{"compound": "Ag3NbO4", "space_group": "C2/c", "method": "DFT-PBE", "electron effective mass [m₀]": 1.85}